Calculations on RuCo (R-3m) with LDA (remark: not the ground state) yield a mean density of states in a window of roughly ±0.2 eV centred on EF of 1.393 states/eV per atom, a mean carrier speed at the Fermi energy of 4.021 10⁵ m/s, a spin polarization near EF of 6.87 % and a largest atomic spin magnetic moment of 0.457 μB.